r²SCAN predicts that a Si dangling bond (backed by three C) with added SH near the interface of SiO2 on the polar faces of 4H-SiC (model 3) (0.7 Å into the 4H-SiC from interface 1, the Si face, (0001), of 4H-SiC against SiO2) (remark: one site in one model; its depth differs with its charge; this method missed its lab check) has a S-H bond length (charge state 0) of 1.343 Å, a harmonic S-H stretch wavenumber (charge state 0) of 2647 cm-1, an anharmonic S-H stretch wavenumber (charge state 0) of 2529 cm-1, a harmonic S-D stretch wavenumber (charge state 0) of 1901 cm-1 and an anharmonic S-D stretch wavenumber (charge state 0) of 1840 cm-1.